Computed values

- otherwise hydrogen-terminated silicon (001)-(2×1) with one arsenic atom just below the adsorption site, reaction Cl* + H* → HCl(g) (recombinative desorption) at neighbouring atoms of two dimers in one row (Si-Cl and Si-H), cell cross-section 2.36 nm² parallel to the surface: r2SCAN+rVV10 R(Cl-H) in the transition-state geometry, new bond 1.42 Å, transition-state interatomic distance of the Si–H bond broken in the reaction 2.00 Å, transition-state interatomic distance of the Si–Cl bond broken in the reaction 3.32 Å, lower bound on the size of the imaginary frequency along the reaction coordinate at the TS 31 1/cm
- otherwise hydrogen-terminated silicon (001)-(2×1) with one antimony atom in the nearest equivalent top site not bonded to the reaction site, reaction Cl* + H* → HCl(g) (recombinative desorption) at neighbouring atoms of two dimers in one row (Si-Cl and Si-H), no H bonded to Sb, surface unit cell of 2.36 nm²: r2SCAN+rVV10 R(Cl-H) in the transition-state geometry, new bond 1.34 Å, transition-state interatomic distance of the Si–H bond broken in the reaction 2.22 Å, transition-state interatomic distance of the Si–Cl bond broken in the reaction 3.38 Å, lower bound on the size of the imaginary frequency along the reaction coordinate at the TS 124 1/cm
- otherwise H-covered Si(001)-2×1, strained by −1.5% in its plane, reaction Cl* + H* → HCl(g) (recombinative desorption) at the two atoms of one dimer (Si-Cl and Si-H), 2.29 nm² cell: r2SCAN+rVV10 (remark: the saddle may be that of another motion) R(Cl-H) in the transition-state geometry, new bond 1.28 Å, transition-state interatomic distance of the Si–H bond broken in the reaction 3.93 Å, transition-state interatomic distance of the Si–Cl bond broken in the reaction 2.92 Å, lower bound on the size of the imaginary frequency along the reaction coordinate at the TS 125 1/cm
- otherwise unpassivated Si(001)-(2×1), reaction Cl* + H* → HCl(g) (recombinative desorption) at the two atoms of one dimer (Ge-Cl and Ge-H), cell cross-section 2.36 nm² parallel to the surface: r2SCAN+rVV10 R(Cl-H) in the transition-state geometry, new bond 1.44 Å, transition-state interatomic distance of the Ge–H bond broken in the reaction 2.04 Å, transition-state interatomic distance of the Ge–Cl bond broken in the reaction 2.56 Å, lower bound on the size of the imaginary frequency along the reaction coordinate at the TS 186 1/cm